Simulation summary

Hf3ZnN (space group Pm-3m) by LDA => mean atomic volume 16.0 Å³/atom
Pt₅PdCo₂ (space group I4/mmm, tetragonal), uniaxially strained by +1.2% along [001] by PBEsol+DMFT => largest lasting magnetic moment of any d shell in the paramagnetic regime 1.756 Bohr magnetons, largest instantaneous d-shell moment m_inst 1.975 Bohr magnetons, mass enhancement m*/m 3.826
TiSe2 (space group P63mc), -1.6% biaxial strain in the (0001) plane by PBEsol+DMFT => largest lasting magnetic moment of any d shell in the paramagnetic regime 0.083 Bohr magnetons, largest instantaneous d-shell moment m_inst 1.481 Bohr magnetons, mass enhancement m*/m 1.107
InPrSe₂ (space group Amm2, orthorhombic) by MVS => net spin moment 0.53 Bohr magnetons per atom
CuMoNbTi (space group F4̄3m, cubic) by r2SCAN => lattice parameter a 6.286 angstrom, D_calc 8.031 g cm⁻³, average nearest-neighbour interatomic distance 2.722 angstrom, smallest first-neighbour distance of niobium 2.722 angstrom, distance from Nb to its farthest first-shell neighbor 2.722 angstrom
WN (space group Cm, monoclinic) by HSE06 => average DOS within approximately ±0.2 eV of the Fermi level 0.090 states/eV per atom
Mg3Ir2Cu (space group Cmmm) by PBEsol => ΔH_f -0.20 eV per atom
Ti₂ZrO₆ (space group Cm, monoclinic) by RPA@r2SCAN => ΔH_f -3.31 eV per atom